{"compound": "KMgGeP2", "space_group": "C2/m, #12", "method": "r²SCAN+rVV10", "calculated energy gap [eV]": 0.84}
{"compound": "BiAlO3", "space_group": "P4mm, #99", "method": "DFT (r2SCAN)", "enthalpy of formation [eV per atom]": -2.26}
{"compound": "KC8", "space_group": "P6/mmm", "method": "DFT (r2SCAN)", "density ρ [g/cm^3]": 1.98, "decomposition energy (negative if stable) [meV per atom]": 6, "cohesive energy [eV per atom]": 6.91, "total density of states (TDOS) at E_F [per eV per atom]": 0.26}
{"compound": "Cs2Si2Se5", "space_group": "C2/c, #15", "method": "r²SCAN+rVV10 with independent particles and HSE06's gap, where absorption reaches 1 per μm", "remark": "by direct transitions alone, 0.26 eV above the indirect gap", "E(α = 1 μm⁻¹) [eV]": 3.24}
{"compound": "CsPd3PbSe2", "space_group": "R-3m, #166", "method": "DFT (r2SCAN)", "density ρ [g/cm^3]": 6.60, "decomposition energy (negative if stable) [meV per atom]": 108, "cohesive energy [eV per atom]": 3.55, "total density of states (TDOS) at E_F [per eV per atom]": 0.30}
{"compound": "CsPbClF2", "space_group": "Cm, #8", "method": "r²SCAN+rVV10", "density ρ [g/cm^3]": 5.13, "decomposition energy (negative if stable) [meV per atom]": 77, "cohesive energy [eV per atom]": 3.81}
{"compound": "Bi2Po2Te", "space_group": "R-3m, #166", "method": "rev-vdW-DF2", "exfoliation energy normalised by in-plane area [meV/Å^2]": 22.5}
{"compound": "Tb2Rh3In", "space_group": "P-3m1", "method": "a learned potential, at 300 K with vibrations, on a structure that the potential relaxed and DFT didn't", "vibrationally corrected equilibrium volume at 300 K (machine learning interatomic potential) [Å³ per atom]": 18.55}
{"compound": "HoVO3", "space_group": "Pnma, #62", "method": "DFT (r2SCAN)", "remark": "4f moments left out", "largest atom-resolved magnetic moment [μB]": 1.50, "expt.": "ordered moment 3 μB (distorted perovskite, for Ho, 4.2 K, neutron diffraction)"}
{"compound": "HoPd5Ge3", "space_group": "Amm2, #38", "method": "PBEsol, at 300 K with vibrations", "PBEsol volume at 300 K including vibrational effects [Å³ per atom]": 16.24}
{"compound": "CsRbPb2Br6", "space_group": "Pm, #6", "method": "r²SCAN+rVV10, averaged at 300 K", "mean hole effective mass m_h* [m₀]": 0.32}
{"compound": "RbPd2Se3", "space_group": "P-3m1, #164", "method": "an independent-particle absorption spectrum (r²SCAN, shifted to HSE06's gap)", "ion-clamped dielectric constant within the independent-particle approximation (IPA)": 10.25, "spread of the absorption onset energy E_onset between polarisations [eV]": 0.19, "calculated offset of the absorption edge above E_g [eV]": 0.12}
{"compound": "NdAgSb2", "space_group": "P4/nmm, #129", "method": "r²SCAN+rVV10", "enthalpy of formation [eV per atom]": -0.80}
{"compound": "LuCo", "space_group": "Pm-3m, #221", "method": "DFT (LDA)", "density ρ [g/cm^3]": 12.35, "total density of states (TDOS) at E_F [per eV per atom]": 0.58}
{"compound": "Li4CaBi2", "space_group": "R-3m, #166", "method": "Boltzmann transport in two models of scattering (r²SCAN's bands fitted to HSE06's, with spin-orbit coupling)", "two-signed Seebeck coefficient at 600 K [uV/K]": 0}
{"compound": "magnesium tungstate", "space_group": "P2_12_12, #18", "method": "r²SCAN+rVV10", "enthalpy of formation [eV per atom]": -2.59, "expt.": "MgWO4 (P2/c): formation enthalpy -366.3 kcal/mol (298 K)"}